Computed values

crystal; case; theory; remark; film–electrode spacing, measured from the outermost cations to the first electrode plane [Å]; buckling of the first electrode layer [Å]; electrode Bader charge (half nearest the interface) [e/nm²]; mean Bader charge on the outermost oxygen atoms of the film [e]; height of the film's outermost O atom relative to its last cation plane [Å]
(001)-oriented polar orthorhombic HfO2 (space group Pca2_1) between short-circuited (110)-oriented molybdenum electrodes; 8 cation planes thick, bcc Mo strained to fit the film, abrupt single-domain model, polarization counted from cubic fluorite, with 1 O added for each outermost cation at its top interface, polarized toward the top interface, at the interface that the polarization points away from; r²SCAN+rVV10; not checked against measurements; 2.78; 0.27; 3.03; -1.25; 1.47